| compound | case | theory | remark | initial-state Zn 1s binding-energy shift (relative to its element's mean in the defect-free film) [eV] | initial-state Zn 1s binding-energy shift (relative to the same atom without the defect) [eV] |
|---|---|---|---|---|---|
| melt-quenched amorphous InGaZnO4 (quench rate 3 K/ps) | Zn atom (bonded to 4 O; 2.90 Å from the defect) at interstitial H (charge +1; as a hydroxyl; nearest metals Zn at 2.4 Å, In at 2.7 Å, Zn at 2.9 Å, Ga at 3.0 Å and Zn at 3.0 Å) | r2SCAN | not checked against measurements; a learned potential made the glass; includes a lasting rearrangement of the glass; without the cell's charged background, about 0.2 eV higher per unit of positive charge; with the core hole its sign may differ | -0.01 | 0.26 |